## zincblende indium phosphide (#216), phosphorus–phosphorus defect pair (P<sub>In</sub>–P<sub>In</sub>), charge +1, spin 1/2, about C1 symmetry, nucleus: In with 4 P at 2.54 to 2.67 Å, 2.55 Å from the atom with the most spin
hybrid DFT (HSE06) results
remark: this charge is never the stable one; the isotropic part lacks core polarization
¹¹⁵In hyperfine A-tensor eigenvalue with the smallest absolute value: 160 MHz
intermediate-magnitude principal value of the ¹¹⁵In hyperfine tensor: 167 MHz
principal ¹¹⁵In hyperfine coupling constant of largest magnitude: 197 MHz